DFT results

Compound  System  Theory  Remark  Harmonic wavenumber of the lowest mode in the band [cm^-1]  Harmonic frequency ω of the band's highest-frequency mode [cm^-1]
hydroxylated α-cristobalite SiO₂(101) (single silanols, 4.9 OH/nm²)  band of the rock of CH3 bonded to O (4 modes per cell) at the reacting site after the step O-Hf(OMe)3* + H2O → O-Hf(OH)(OMe)2* + MeOH (earlier: Hf(OMe)4 monomer binds at O-H and loses OMe as MeOH), A_cell = 1.6 nm²  r²SCAN+rVV10  such values missed their lab check in r2SCAN+rVV10; the product may have lower forms  1175  1184
β-Si₃N₄(0001) with NH₂ and NH coverages of 6.0 and 6.0 nm⁻²  band of the Si-N stretch of NH2 bonded to Hf and Si (the lower in wavenumber of 2 such; 2 modes per cell) at the reacting site before the step N-HfCl2(NH2)* + NH3 → N-HfCl(NH2)2* + HCl (earlier: HfCl4 binds at N-H and loses Cl as HCl, then NH3 replaces the grafted group's Cl with NH2, releasing HCl), A_cell = 1.5 nm²  r²SCAN+rVV10  such values missed their lab check in r2SCAN+rVV10; less sure, as it couples to atoms that were held  764  795